Simulation summary

crystal & space group & functional & result \\
\hline
Pd₈Sb₂Te & C2/m, No. 12 & r2SCAN & bare Drude plasma energy 3.75 eV; lowest of the three principal unscreened plasma energies 2.84 eV; localized surface plasmon resonance quality factor −ε1/ε2 at 633 nm 0.26; fraction of incident sunlight absorbed by an opaque specimen 40 %; luminous transmittance T_lum for a 10 nm thin film 34 %; spectral width of the hyperbolic regime 0.00 eV \\
CaPdAu4 & F-43m & r2SCAN & bare Drude plasma energy 4.69 eV; interband absorption edge 0.58 eV; localized surface plasmon resonance quality factor −ε1/ε2 at 633 nm 0.74; fraction of incident sunlight absorbed by an opaque specimen 35 %; luminous transmittance T_lum for a 10 nm thin film 33 %; interband ε2 averaged over 800–2500 nm 39 \\
Cu₂AlGeS₄ & I4̄2m, No. 121 & r2SCAN & bare Drude plasma energy 2.36 eV; lowest of the three principal unscreened plasma energies 0.92 eV; energy of the lowest-lying plasmon 18.78 eV; interband absorption edge 0.86 eV; fraction of incident sunlight absorbed by an opaque specimen 74 %; luminous transmittance T_lum for a 10 nm thin film 63 % \\
Ni₇Au₂ & P3̄1m, No. 162 & r2SCAN & bare Drude plasma energy 6.15 eV; lowest of the three principal unscreened plasma energies 5.97 eV; localized surface plasmon resonance quality factor −ε1/ε2 at 633 nm 0.81; fraction of incident sunlight absorbed by an opaque specimen 27 %; luminous transmittance T_lum for a 10 nm thin film 24 %; spectral width of the hyperbolic regime 0.00 eV \\
BaCa₂Au₄ & Immm, No. 71 & r2SCAN & bare Drude plasma energy 3.68 eV; lowest of the three principal unscreened plasma energies 3.17 eV; energy of the lowest-lying plasmon 9.24 eV; localized surface plasmon resonance quality factor −ε1/ε2 at 633 nm 0.24; fraction of incident sunlight absorbed by an opaque specimen 45 %; luminous transmittance T_lum for a 10 nm thin film 36 % \\
AgCu₃Co₄O₁₂ & Im3̄, No. 204 & r2SCAN+U & bare Drude plasma energy 1.62 eV; energy of the lowest-lying plasmon 8.29 eV; fraction of incident sunlight absorbed by an opaque specimen 68 %; luminous transmittance T_lum for a 10 nm thin film 41 %; interband ε2 averaged over 800–2500 nm 4.5 \\
Zr₃Zn₂Ga₄ & C2/m, No. 12 & r2SCAN & bare Drude plasma energy 3.20 eV; lowest of the three principal unscreened plasma energies 2.44 eV; energy of the lowest-lying plasmon 15.99 eV; fraction of incident sunlight absorbed by an opaque specimen 48 %; luminous transmittance T_lum for a 10 nm thin film 25 %; spectral width of the hyperbolic regime 0.00 eV \\
Y₅HfAs₆ & C2/m, No. 12 & r2SCAN & bare Drude plasma energy 3.31 eV; lowest of the three principal unscreened plasma energies 3.20 eV; energy of the lowest-lying plasmon 0.89 eV; width of the transparent window on the high-energy side of the plasmon 0.07 eV; fraction of incident sunlight absorbed by an opaque specimen 62 %; luminous transmittance T_lum for a 10 nm thin film 36 % \\
HfRuAl₃ & Pm3̄m, No. 221 & r2SCAN & bare Drude plasma energy 2.50 eV; energy of the lowest-lying plasmon 18.25 eV; fraction of incident sunlight absorbed by an opaque specimen 46 %; luminous transmittance T_lum for a 10 nm thin film 25 %; interband ε2 averaged over 800–2500 nm 35 \\
Y₂Ni₄InSi₃ & P4̄m2, No. 115 & r2SCAN & bare Drude plasma energy 4.64 eV; lowest of the three principal unscreened plasma energies 3.82 eV; energy of the lowest-lying plasmon 16.19 eV; localized surface plasmon resonance quality factor −ε1/ε2 at 633 nm 0.04; fraction of incident sunlight absorbed by an opaque specimen 41 %; luminous transmittance T_lum for a 10 nm thin film 36 % \\
Sc₄Pd₂InGa & R3̄m, No. 166 & r2SCAN & bare Drude plasma energy 4.85 eV; lowest of the three principal unscreened plasma energies 4.79 eV; energy of the lowest-lying plasmon 12.97 eV; fraction of incident sunlight absorbed by an opaque specimen 49 %; luminous transmittance T_lum for a 10 nm thin film 42 %; spectral width of the hyperbolic regime 0.00 eV \\
YAuSi₂ & P2₁/m, No. 11 & r2SCAN & bare Drude plasma energy 2.87 eV; lowest of the three principal unscreened plasma energies 2.28 eV; energy of the lowest-lying plasmon 15.23 eV; fraction of incident sunlight absorbed by an opaque specimen 43 %; luminous transmittance T_lum for a 10 nm thin film 22 %; spectral width of the hyperbolic regime 0.00 eV \\